Calculated properties

We ran rev-vdW-DF2 on MgZn₅Se₂Te₄ (P3m1, trigonal) and found that its harmonic average of the effective mass of holes over crystal directions is 0.281 mₑ.
When SrZrWO6 (P312) is calculated with DFT-PBEsol (remark: doubtful), the harmonic average of the effective mass of holes over crystal directions is 3.057 mₑ.
We ran DFT-r2SCAN on Sr₂GeO₂Te₂ (C2/m, monoclinic) (at 6 GPa) and found that its harmonic average of the effective mass of holes over crystal directions is 0.346 mₑ.
We ran DFT (LDA) on stannic oxide (P2₁/c, monoclinic) (remark: doubtful) and found that its harmonic average of the effective mass of holes over crystal directions is 3.410 mₑ.
When ordered Cd₀.₅Hg₀.₅S (Pna2₁, orthorhombic) ((001)-plane biaxial strain: +1.5%) is calculated with mTASK, the harmonic average of the effective mass of holes over crystal directions is 0.359 mₑ.
When Ta₄Ir₅P₅ (I-4, tetragonal) (at 2 GPa) is calculated with DFT-r2SCAN (remark: doubtful), the harmonic average of the effective mass of holes over crystal directions is 2.172 mₑ.
We ran DFT (LDA) on C6H8P2O4S (P21/m) and found that its harmonic average of the effective mass of holes over crystal directions is 0.955 mₑ.
We ran mBEEF on Mg₂TaN₃ (C2/c, monoclinic) and found that its harmonic average of the effective mass of holes over crystal directions is 0.607 mₑ.
We ran DFT-r2SCAN on ScBiO4 (Cmmm) and found that its harmonic average of the effective mass of holes over crystal directions is 1.650 mₑ.
We ran mBEEF on Pb₃Cd₂S₃Te₂ (R3m, rhombohedral) and found that its harmonic average of the effective mass of holes over crystal directions is 0.504 mₑ.
We ran PBEsol+D3(BJ) on zinc blende magnesium selenide (applied [001]–[110] shear of +1.12%) and found that its harmonic average of the effective mass of holes over crystal directions is 0.496 mₑ, its E_strain is 0.217 meV atom⁻¹ and its shear stress σs is 0.240 GPa.
When CaZnO₂ (Pmmn, orthorhombic) is calculated with vdW-DF2 (remark: doubtful), the harmonic average of the effective mass of holes over crystal directions is 0.890 mₑ.
We ran GAM on Mg₂Ta₂O₇ (C2/m, monoclinic) and found that its harmonic average of the effective mass of holes over crystal directions is 1.653 mₑ and its median energy of optical excitations is 8.422 eV.
We ran rVV10 on C₄I₄S₃ (P-1, triclinic) and found that its harmonic average of the effective mass of holes over crystal directions is 1.529 mₑ.
When AuAgS₄ (P2/c, monoclinic) is calculated with DFT-PBEsol (remark: doubtful: the gap is so narrow that the bands may be inverted), the harmonic average of the effective mass of holes over crystal directions is 0.502 mₑ.
We ran WC on ScNbO4 (P-4m2) (on the lattice of YNbO4) (remark: doubtful) and found that its harmonic average of the effective mass of holes over crystal directions is 1.764 mₑ.
We ran DFT-PBEsol on Cu₂ZnCl₄ (I-42m, tetragonal) and found that its harmonic average of the effective mass of holes over crystal directions is 1.513 mₑ.
When SiN2 (Pa-3) (+2.4% biaxial strain in the (001) plane) is calculated with DFT-HSE06 (remark: doubtful), the harmonic average of the effective mass of holes over crystal directions is 0.678 mₑ.
When LaPbO₂Br (I4mm, tetragonal) is calculated with DFT-PBEsol, the harmonic average of the effective mass of holes over crystal directions is 2.301 mₑ, the G_VRH is 22.25 GPa, the E_Hill is 55.14 GPa, the C11 is 103.6 GPa and the C12 is 44.85 GPa.
When strontium metaniobate (Pbcn, orthorhombic) (constrained to the CaNb₂O₆ lattice) is calculated with DFT-PBEsol (remark: doubtful), the harmonic average of the effective mass of holes over crystal directions is 2.102 mₑ.
When CdZn3O4 (P-4m2) is calculated with r2SCAN-L, the harmonic average of the effective mass of holes over crystal directions is 0.270 mₑ.
We ran DFT-PBEsol on RbK₄CuAs₂ (R-3m, rhombohedral) (constrained to the RbK₄CuSb₂ lattice) (remark: doubtful: the gap is so narrow that the bands may be inverted) and found that its harmonic average of the effective mass of holes over crystal directions is 0.996 mₑ.
When C₂₄H₁₂Cl₆ (P-1, triclinic) is calculated with DFT (LDA) (remark: doubtful), the harmonic average of the effective mass of holes over crystal directions is 3.542 mₑ.
We ran DFT-PBEsol on ordered ZnSn₀.₅Si₀.₅WO₆ (P-3, trigonal) and found that its harmonic average of the effective mass of holes over crystal directions is 2.128 mₑ.